Calculations on AlN (wurtzite), Mg content 16.7% and Ti content 16.7% of cation sites (ε = -1% (biaxial), (0001) film, Al₃₂Mg₈Ti₈N₄₈ SQS supercell, collective wurtzite-to-wurtzite inversion via the layered-hexagonal geometry) with DFT (r2SCAN) (remark: the same calculation in r2SCAN+rVV10 missed its lab check; real films switch at far lower fields) yield an intrinsic coercive field from the path's steepest slope (forward) of 30.5 MV/cm and an intrinsic coercive field from the path's steepest slope (backward) of 29.7 MV/cm. Calculations on the reaction Si-OH + H2S → Si-SH + H2O of one molecule with one Si-OH bond in amorphous SiO₂ containing one OH for every six silicon atoms (simulated as Si₃₆O₇₅H₆) (for a single site chosen for its low-energy transition state, bond length 1.61 Å, the Si under attack bound to 4 O and the departing O to 1 H and 1 Si at 125° to that bond) with rev-vdW-DF2 on r2SCAN+rVV10 geometries (remark: not checked against measurements; the glass is a bond-switching model) yield an energy of the molecule beside the bond before it reacts (relative to the free gas and the empty glass) of -0.33 eV. With DFT (r2SCAN), we obtain for the N_O–Si_Ga pair in monoclinic gallium(III) oxide (charge 0, at a 4-fold site of O and a 4-fold site of Ga, Cs symmetry, atom: the defect's N, with 1 Si and 3 Ga as neighbours) an on-site force constant (stiffest axis, with all other atoms held) of 35.8 eV/Å², an on-site force constant (middle axis, with all other atoms held) of 16.9 eV/Å² and an on-site force constant (softest axis, with all other atoms held) of 14.0 eV/Å². Calculations on a Hf atom (in C6H18HfN3; bonded to 2 N and 2 H, and to 2 Ge of the surface) of the adsorbed product of the step Hf(NMe2)3* → Hf(NMe2)2* + NMe2* (earlier: Hf(NMe2)4 dissociates at its bond to NMe2) on bare Ge(100), with buckled dimers (p(2×2)) (coverage 0.78 per nm²) with r2SCAN on r2SCAN+rVV10 geometries (remark: the product may have lower forms; less sure, as electrons probably drifted into a level that the hole pulls down) yield a Bader charge of Hf (with the core hole, counting its charge) of 1.66 e and an adsorbate's gain of Bader electrons with the core hole (which overstates the charge transfer) of 0.83. Calculations on β-Ga₂O₃:Ta (C2/m) with [Ta] = 3.2×10²¹ cm⁻³ (8.33% of the Ga sites) (neutral dopant in a periodic supercell, site coordinated by 6 O, undoped r2SCAN lattice parameters, Cs site symmetry, without SOC) with TASK on r2SCAN geometries (remark: not checked against measurements; dopant states pin the Fermi level, so the carrier count is an estimate) yield a shift of the valence band edge on doping (aligned at the host's cores) of -0.128 eV, a spectral weight kept by the valence band edge of 96 %, a share of the valence band edge on Ta of 0.2 %, a spin splitting of the valence band edge (minority minus majority) of 0.002 eV, a shift of the conduction band edge on doping (aligned at the host's cores) of 0.010 eV and a spectral weight kept by the conduction band edge of 60 %. With r2SCAN on r2SCAN+rVV10 geometries, we obtain for a surface C atom (bonded to 3 C, and to Cl of the adsorbate; 0.1 Å above the adsorbate-free surface's top heavy atom) beside intact adsorbed HfCl4 on diamond(100)-2×1, clean, symmetric-dimer model (surface coverage 0.99 nm⁻²) (remark: a lower magnetic state wasn't used) a Bader charge of C (ground state) of 0.07 e and a Bader charge of C (with the core hole, counting its charge) of -0.74 e. Calculations on Al(CH₃)Cl* → Al(CH₃)* + Cl* on the Al-terminated Ni₂Al₃(101̄1) surface with harmonic transition-state theory on r2SCAN+rVV10//rev-vdW-DF2 (remark: the same calculation in rev-vdW-DF2 missed its lab check on barriers) yield a log10 of the forward rate constant in s⁻¹ (200 °C) of 12.6, a log10 of the forward rate constant in s⁻¹ (300 °C) of 12.6, a log10 of the forward rate constant in s⁻¹ (400 °C) of 12.6 and a log10 of the backward rate constant in s⁻¹ (300 °C, per site at unit coverages) of 7.5. With DFT (r2SCAN), we obtain for a freestanding 0.68 nm (111) film of AlSc [Pm3̄m] (atomic layers: 7, termination: Al on both faces) (remark: not checked against measurements) an excess energy over the bulk crystal (0 K, surplus atoms referred to Al metal) of 0.559 eV/atom and an excess energy per nominal surface area (0 K, surplus atoms referred to Al metal) of 1.59 J/m².